DFT results

crystal	space group	system	theory	result	experimental value
In2SeS2	No. 109	-	r2SCAN+rVV10	mass per unit volume 4.10 g cm⁻³; formation energy with respect to competing phases 70 meV per atom; cohesive energy per atom 3.50 eV per atom	-
rock-salt MnN	Fm-3m	-	r²SCAN	mass per unit volume 6.23 g cm⁻³; formation energy with respect to competing phases -97 meV per atom; cohesive energy per atom 4.60 eV per atom; total density of states (TDOS) at E_F 0.30 per eV per atom	-
RuFeCs4O6	No. 38	-	r2SCAN+U	mass per unit volume 4.67 g cm⁻³; formation energy with respect to competing phases 95 meV per atom	-
hafnium titanate	No. 88	no spin	r²SCAN	mass per unit volume 7.62 g cm⁻³	HfTiO4 (Pbcn): density = 7.21 g/cm³
WMgYLiN4	No. 7	-	PBEsol	mass per unit volume 5.60 g cm⁻³; formation energy with respect to competing phases 62 meV per atom	-
Sr3Hf2S7	Pnma	no spin	r2SCAN+rVV10	mass per unit volume 4.74 g cm⁻³; cohesive energy per atom 5.54 eV per atom	-
MgYNaF6	No. 143	-	r²SCAN	mass per unit volume 4.13 g cm⁻³; formation energy with respect to competing phases 65 meV per atom; cohesive energy per atom 5.24 eV per atom	-
Heusler GaPd2Li	-	-	r²SCAN	mass per unit volume 8.90 g cm⁻³; formation energy with respect to competing phases -56 meV per atom; cohesive energy per atom 3.85 eV per atom; total density of states (TDOS) at E_F 0.44 per eV per atom	-
MgCu2Te2	No. 43	-	r²SCAN	mass per unit volume 5.83 g cm⁻³; formation energy with respect to competing phases 135 meV per atom; cohesive energy per atom 3.14 eV per atom	-
BeSi4C4	R3m	-	r²SCAN	mass per unit volume 3.00 g cm⁻³; formation energy with respect to competing phases 182 meV per atom; cohesive energy per atom 5.98 eV per atom	-
RuFe4Si5	No. 166	-	r²SCAN	mass per unit volume 7.25 g cm⁻³; cohesive energy per atom 5.15 eV per atom; total density of states (TDOS) at E_F 0.114 per eV per atom	-
Zr2ScB4N	No. 160	-	r²SCAN	mass per unit volume 5.58 g cm⁻³; formation energy with respect to competing phases 67 meV per atom; cohesive energy per atom 6.89 eV per atom; total density of states (TDOS) at E_F 0.10 per eV per atom	-
Nb6Bi2O	P-4m2	-	r2SCAN+rVV10	mass per unit volume 10.20 g cm⁻³; formation energy with respect to competing phases 167 meV per atom; cohesive energy per atom 5.79 eV per atom; total density of states (TDOS) at E_F 0.23 per eV per atom	-
Rh2KAs2	No. 139	-	r²SCAN	mass per unit volume 6.11 g cm⁻³; formation energy with respect to competing phases -123 meV per atom; cohesive energy per atom 4.20 eV per atom; total density of states (TDOS) at E_F 0.29 per eV per atom	-
LiPdH2	P4/mmm	no spin	r²SCAN	mass per unit volume 5.40 g cm⁻³; cohesive energy per atom 2.97 eV per atom; total density of states (TDOS) at E_F 0.108 per eV per atom	-
Hg3MoO6	Ia-3	-	r2SCAN+U	mass per unit volume 8.42 g cm⁻³; formation energy with respect to competing phases 140 meV per atom	-
AgOsMg2	No. 225	-	r²SCAN	mass per unit volume 8.99 g cm⁻³; formation energy with respect to competing phases 366 meV per atom; cohesive energy per atom 3.39 eV per atom; total density of states (TDOS) at E_F 0.49 per eV per atom	-
IrLaCa3	No. 123	-	r²SCAN	mass per unit volume 4.16 g cm⁻³; formation energy with respect to competing phases 34 meV per atom; cohesive energy per atom 3.78 eV per atom; total density of states (TDOS) at E_F 0.72 per eV per atom	-
Mg6NO10H7F4	No. 4	-	r2SCAN+rVV10	mass per unit volume 2.52 g cm⁻³; formation energy with respect to competing phases 40 meV per atom; cohesive energy per atom 4.45 eV per atom	-
TiO(SeO3)	Pc	-	r2SCAN+rVV10	mass per unit volume 4.10 g cm⁻³; formation energy with respect to competing phases 74 meV per atom; cohesive energy per atom 5.20 eV per atom	-
Sc2Mo3O12	Pbcn	-	r²SCAN	mass per unit volume 3.06 g cm⁻³; formation energy with respect to competing phases -67 meV per atom; cohesive energy per atom 6.14 eV per atom	-
Ga2OCl4	No. 2	-	r2SCAN+rVV10	mass per unit volume 3.01 g cm⁻³; formation energy with respect to competing phases 29 meV per atom; cohesive energy per atom 3.55 eV per atom	-
Mn9CoZn2N12	No. 164	-	r²SCAN	mass per unit volume 6.51 g cm⁻³; formation energy with respect to competing phases 56 meV per atom; cohesive energy per atom 4.32 eV per atom; total density of states (TDOS) at E_F 0.20 per eV per atom	-
TlAsSe2	No. 9	-	r2SCAN+rVV10	mass per unit volume 6.35 g cm⁻³; formation energy with respect to competing phases 18 meV per atom; cohesive energy per atom 2.97 eV per atom	-